DFT-PBE run on TiSiC2 in P3m1 finished: bulk modulus B = 182 GPa
MACE-MPA-0 (machine-learned potential) run on ZnCdAl4O8 in F-43m finished: bulk modulus B = 175 GPa
GFN1-xTB (tight binding) run on gallium monoarsenide in P6₃/mmc finished: bulk modulus B = 65 GPa [observed: GaAs (cubic, F-43m): bulk modulus = 75 GPa]
PET-OMAD-S+D3(BJ) (machine-learned potential) run on In₃GaAl₂Sb₆ in Cm finished: bulk modulus B = 50 GPa
PET-OMat-S (machine-learned potential) run on palladium monosilicide in P2₁3 finished: bulk modulus B = 138 GPa
PET-OMAD-S (machine-learned potential) run on Cd₄BeSe₂Te₃ in Imm2 finished: bulk modulus B = 47 GPa
MACE-MPA-0 (machine-learned potential) run on LiMn₂O₃ in C2/c (remark: not the ground state) finished: bulk modulus B = 119 GPa
DFT-PBEsol run on stishovite (silicon(IV) oxide) finished: bulk modulus B = 294 GPa [observed: bulk modulus = 298 GPa (rutile, 300 K)]